First-principles data

| compound | space group | case | functional | remark | result |
|---|---|---|---|---|---|
| SrPb2SnTe4 | P4/mmm | neutral H interstitial, 32-atom cell, from the pure elements | HSE06 | doubtful: it includes the strain energy of another functional's geometry | formation energy 1.25 eV |
| Pb2TeO5 | P-1 | neutral Te on the Pb site (Te_Pb) (site 2 of 2), 32-atom host supercell | HSE06 | - | calculated widest gap near the Fermi level 2.876 eV; calculated gap between filled and empty levels 2.876 eV |
| FeCoGaSi | F-43m | (110) surface, 7.9 Å film | r2SCAN | doubtful: the cells may be in different spin or electronic states, so their differences needn't come from the stated change | surface energy 1.61 J/m² |
| CrNi4 | I4/m | (001) surface, 3.4 Å film | r2SCAN | - | surface energy 2.20 J/m² |
| Ba2Y2O5 | C2/m | - | HSE06 | - | volume 17.3 Å³ per atom |
| In3B3P5As | P3m1 | Si substituting for B (next to 3 As and 1 P), 1 in 9 | r2SCAN | - | density of states within about 0.4 eV of the Fermi level 0.093 states/eV per atom |
| La2PdPtGa4Al8 | I4/mmm | - | PET-MAD-S 1.6 (machine-learned potential) | - | transverse speed of sound in a polycrystal 3.057 km/s; elastic Debye temperature 379.1 K |
| ordered ZnSe0.2Te0.8 | Cm | (010) surface plane, 6.4 Å thick | BEEF-vdW | - | electron affinity 3.73 eV |